r²SCAN+rVV10//rev-vdW-DF2 gives AlH$_{2}$Br on Al/Sc-terminated Al$_{3}$Sc(111) (remark: the same calculation in rev-vdW-DF2 missed its lab check on binding energies; some starts fell apart, so it may be short-lived) a Gibbs adsorption energy within the harmonic approximation at 200 °C and 10 Pa of -0.66 eV, a Gibbs adsorption energy within the harmonic approximation at 300 °C and 10 Pa of -0.41 eV and a Gibbs adsorption energy within the harmonic approximation at 400 °C and 10 Pa of -0.16 eV. harmonic transition-state theory on rev-vdW-DF2 predicts that decomposition of adsorbed Al(CH$_{3}$)$_{2}$Cl to adsorbed Al(CH$_{3}$)Cl and adsorbed CH$_{3}$ on the Ni(111) surface (remark: this method missed its lab check on barriers; it probably has a faster way to split) has a log10 of the reverse rate constant in s⁻¹ at 300 °C, per site at unit coverages of 8.5 and a log10 of the fraction of gas-phase collisions with the surface that lead to reaction at 300 °C of 0.0. DD-RSH-CAM gives the Mo$_{La}$ defect in hexagonal La$_{2}$O$_{3}$ (remark: less sure for a partly filled d or f shell; r2SCAN misplaces the host's 4f levels; the host's gap may be too wide) a charge-state transition level (-1/-2) referenced to the VBM of 5.10 eV and a charge-state transition level (-1/-2) under the CBM of 1.18 eV. PBEsol ΔSCF on r²SCAN+rVV10 geometries gives an F atom (bonded to W, and to Mg of the surface; one of 4 alike) of intact adsorbed WF6 on bare MgO(100) (coverage 0.71 per nm²) (remark: not checked against measurements; a bond of the surface opens; less sure, as electrons probably drifted into a level that the hole pulls down) a F 1s core-level shift with respect to W-bound F in gaseous WF$_{6}$ of -2.87 eV. r²SCAN on r²SCAN+rVV10 geometries gives a surface Ru atom (bonded to 6 Al and 4 Ru, and to O and C of the adsorbate; 0.1 Å above the adsorbate-free surface's top heavy atom; one of 2 alike) beside reacted Mo(CO)6 (split into C5MoO5 (on Al and Ru) and CO (on Al and Ru)) on clean RuAl(110) (surface coverage 1.00 nm⁻²) (remark: other products may be lower) a net Bader charge of the ruthenium atom in the ground state of -1.43 e, an atoms-in-molecules (AIM) charge on Ru with the core vacancy present and its charge counted of -1.32 e and a CLS_max − CLS_min for Ru 3d5/2 over like atoms (initial state) of 0.05 eV. PBEsol on r²SCAN+rVV10 geometries gives a (110) superlattice of rock-salt MgO and CaO (1 and 1 cation planes in turn, stress-free, space group P4/mmm, pseudocubic axes a ≤ b) (remark: this method missed its lab check) an optical dielectric constant along the a axis of 3.71, an electronic dielectric constant ε$_{∞}$ along b of 3.71 and a high-frequency dielectric constant along c of 3.68. GGA-PBEsol predicts that a 6-atom Sn cluster on bare Si(100), with buckled dimers (p(2×2)) (lowest form found, unreacted with the surface) (remark: the same calculation in r2SCAN+rVV10 missed its lab check; a larger cell may hold a lower, longer shape; the program warned about an electronic state; the flat form isn't level) has a cluster binding energy per atom with respect to atoms in vacuum (> 0 if bound) of 3.87 eV. ωB97M-V/SMD//B3LYP-D4 with no outer waters gives aqueous-phase [HfF(OH)$_{3}$(H$_{2}$O)$_{2}$] (dist. oct., spin mult. 1) a Wiberg bond order of the Hf–F bond of 0.61, a lowest Wiberg index between hafnium and a hydroxo ligand of 0.79, a max Wiberg BO for Hf–hydroxo bonds of 0.85, a lowest Hf–H2O bond order (Wiberg) of 0.28 and a largest Hf–water Wiberg bond order of 0.29. scalar-relativistic r²SCAN predicts that an isolated pair of neutral Mg and Sc atoms (lowest electronic state found, spin-unrestricted) has a N↑ − N↓ at 0.15 Å separation of 3, a N↑ − N↓ at 0.2 Å separation of 1, a N↑ − N↓ at 0.25 Å separation of 1, a N↑ − N↓ at 0.3 Å separation of 1, a N↑ − N↓ at 0.35 Å separation of 1 and a N↑ − N↓ at 0.4 Å separation of 1. r²SCAN on r²SCAN+rVV10 geometries predicts that a Cl atom (bonded to Hf of the surface) of reacted MoO2Cl2 (split into ClMoO2 (on Hf and O) and Cl (on Hf)) on non-crystalline HfO$_{2}$ carrying 6.7 fluorine atoms per nm² of surface (surface coverage 0.84 nm⁻²) (remark: one small patch, and a learned potential made the glass; the surface is metastable, as it has a lower form; other products may be lower) has a net Bader charge of the chlorine atom in the ground state of -0.69 e, an atoms-in-molecules (AIM) charge on Cl with the core vacancy present and its charge counted of 0.05 e and a change in adsorbate Bader electron population from the ground state to the core-hole state (overestimates electron transfer) of 0.20. transition-state theory on optB88-vdW//r²SCAN+rVV10 gives the reaction C5H7N2* + H2 → IMe + H* at a full inhibitor layer of 1,3-dimethylimidazol-2-ylidene (bound by IMe → C5H7N2* + ½ H2; 2.6 per nm²) on clean Mo(110) (lateral cell area 1.54 nm², under 10 Pa of gas) (remark: r2SCAN+rVV10 missed its lab check on layers' densities and losses) an E$_{a}$ for desorption of the gaseous product (Arrhenius, 250 °C) of 2.62 eV and a common logarithm of k$_{des}$ in s⁻¹ for the volatile product at 250 °C of -5.7. rev-vdW-DF2 gives one Mg dopant at a first-layer Ti lattice site of the Ti(0001) slab (remark: magnetic, but relaxed without spin; run without spin, though it may be magnetic) a Δz of Mg from the topmost clean-surface atoms (positive outward) of 0.53 Å, a Mg offset from the lattice site of 0.53 Å, a nearest Mg–Ti separation of 3.03 Å, a partial charge on Mg from Bader analysis of 0.87 e and a maximum atomic displacement d$_{max}$ in the host of 0.15 Å. r2SCAN meta-GGA predicts that the Ti$_{Ga}$ defect in GaN (most stable geometry for each charge state) (remark: not checked against measurements) has an Ω$_{rel}$ for q = +1 with E$_{F}$ at the valence-band maximum of 2.1 Å³, a relaxation volume in charge state +1 with the Fermi level at the conduction band minimum of 7.9 Å³, a strain derivative of the defect formation energy, dE_f/dε, for biaxial tension in the (001) plane, q = +1, E$_{F}$ at the VBM of -88 meV/% and a strain coefficient of the formation energy for uniaxial stress along [100], tension positive, charge state q = +1, E$_{F}$ = VBM of -30 meV/%. PBEsol on rescaled r²SCAN geometries (VASP) predicts that Be on Ga's site at the antiphase boundary on (110) in GaSb (F-43m) (charge -1, relative to its site in the bulk) (remark: not checked against measurements) has an E$_{seg}$ (1.0 Å from the fault midplane, coordinated by 1 Ga + 3 Sb) of 0.165 eV and a site energy at 3.3 Å from the fault center with 4 Sb neighbors of -0.013 eV. transition-state theory on RPBE with r²SCAN+rVV10's prefactor gives a Mo monomer on the bare WC(0001) surface with W termination (remark: the same calculation in r2SCAN+rVV10 missed its lab check on barriers) a site-to-site jump frequency per path along the easiest direction at 25 °C of 120000 s⁻¹, a site-to-site jump frequency per path along the easiest direction at 100 °C of 3.5e+06 s⁻¹, a site-to-site jump frequency per path along the easiest direction at 250 °C of 1.6e+08 s⁻¹ and a site-to-site jump frequency per path along the easiest direction at 400 °C of 1.4e+09 s⁻¹. r²SCAN-D4//ωB97X-D3(BJ) predicts that the gas-phase dissociative ionization e⁻ + RuCpCl → RuCl + Cp⁺ + 2 e⁻ (remark: not checked against measurements) has a reaction threshold energy from thermochemistry at 0 K of 12.64 eV. PBE0-D3(BJ)//ωB97X-D3(BJ) gives the gas-phase dissociation SbHCl → SbH + Cl (remark: not checked against measurements) a bond dissociation energy (BDE) at 0 K of 3.17 eV. r2SCAN meta-GGA gives an H atom (neighbours Ga at 1.55 Å (which has 3 O), Ga at 2.18 Å (3 O); nearest O at 2.46 and 2.74 Å) at an O vacancy holding one H (charge 0; as H on metal; the missing O was bonded to 3 Ga; nearest metals Ga at 1.7 Å, Ga at 1.8 Å, Ga at 2.0 Å, Ga at 3.2 Å and Ga at 3.5 Å) in non-crystalline Ga-Zn oxide of metal composition Ga:Zn = 5:1 (remark: not checked against measurements; a learned potential made the glass; this form is never the stable one in HSE06) an isotropic hyperfine coupling a$_{iso}$(¹H) of 117 MHz, a weakest principal hyperfine coupling to the hydrogen-1 nucleus of 110 MHz, a middle eigenvalue of the ¹H hyperfine matrix (ordered by magnitude) of 112 MHz and an A$_{max}$(¹H) (hyperfine principal value of largest magnitude) of 128 MHz. HSE06 hybrid DFT predicts that an interface-adjacent O vacancy in the Al$_{2}$O$_{3}$/In$_{0.5}$Ga$_{0.5}$As(001) heterostructure with a cation-terminated In$_{0.5}$Ga$_{0.5}$As surface (3.3 Å into the amorphous Al2O3 from interface 2, the lower cation-terminated (001) face of In0.5Ga0.5As against Al2O3, at a site bonded to 3 Al, Fermi level at the VBM of In0.5Ga0.5As, against O2 molecules) (remark: one site in one model; a nearby site is lower; a lower state of another sort isn't counted; a lower structure may be missing; not checked against measurements) has a ΔE$_{f}$, charge state +2 of 4.32 eV. HSE06 hybrid DFT gives the (V$_{In}$ + N$_{O}$) complex in monoclinic ZnGaInO$_{4}$ (P2/m) (Ga and Zn ordered in rows, charge 0, spin 1, on the In site with 6 O at a mean 2.19 Å and the O site with 1 Ga and 3 In at a mean 2.15 Å, about C1 symmetry, nucleus: In with 5 O at 2.10 to 2.24 Å and 1 N at 2.36 Å, 2.36 Å from the atom with the most spin) (remark: the isotropic part lacks core polarization) a principal ¹¹⁵In hyperfine coupling constant of smallest magnitude of 137 MHz, an indium-115 hyperfine tensor eigenvalue with the second-largest absolute value of 137 MHz and an A(¹¹⁵In) principal value (largest in magnitude) of 177 MHz. detailed balance with unit sticking on rev-vdW-DF2 predicts that N$_{2}$ on Si-terminated NiSi$_{2}$(111) (remark: this method missed its lab check on binding energies) has a log10 k$_{des}$ (s⁻¹) at 200 °C of 12.4, a log10 k$_{des}$ (s⁻¹) at 300 °C of 12.4 and a log10 k$_{des}$ (s⁻¹) at 400 °C of 12.4. HSE06 hybrid DFT predicts that the (V$_{Si}$ + V$_{Ge}$) complex in zinc blende SiGe (an ordered alloy, charge -2, spin 1, about Cs symmetry, nucleus: Si with 3 Ge at 2.41 to 2.51 Å, 4.33 Å from the atom with the most spin, mean of 2 alike) (remark: the isotropic part lacks core polarization) has a ²⁹Si a$_{iso}$ of -17.0 MHz and an anisotropic ²⁹Si hyperfine constant b (A∥ = a + 2b) of -1.36 MHz. HISS predicts that O vacancy near the amorphous Al$_{2}$O$_{3}$/amorphous InGa$_{3}$Zn$_{2}$O$_{8}$ interface (4.9 Å into the amorphous InGa3Zn2O8 from interface 1, total charge 0, reaction: the O vacancy + H2 → 2 H on its cations) (remark: one path at one site in one model; not checked against measurements) has an initial-state energy on the reaction path, measured from the bare neutral site and isolated H$_{2}$ of 0.29 eV, a transition-state energy relative to the isolated neutral site and gas-phase H$_{2}$ of 1.11 eV and an energy of the reaction-path end point relative to the neutral site and H$_{2}$ at infinite separation of -0.17 eV. r²SCAN+rVV10 gives polar orthorhombic (Pca21) ZrO2 with Y on 12.5% of the cation sites, Si on 6.25% of the cation sites and compensating vacancies on 3.12% of the O sites (stress-free, one quasi-random Zr26Y4Si2O62 cell, uniform polarization reversal with oxygen crossing the cation planes, through Pbcm) an average relative displacement of anions and cations on polarization reversal of 0.843 Å and an effective charge per anion over the polarisation reversal path of -2.00 e.